SiSe2 [P21/c]; r2SCAN+rVV10 shifted to the HSE06 gap; refractive index at 589 nm for light polarized at 9° to a: 2.38; RI at 589 nm (along b): 2.54; refractive index at 589 nm nearly normal to the ab plane: 2.59
tetragonal Tl4NpO5 [I4/m, #87]; r2SCAN shifted to the HSE06 gap; ordinary index no at 589 nm (E ⊥ c): 2.66; RI at 589 nm (along c): 2.63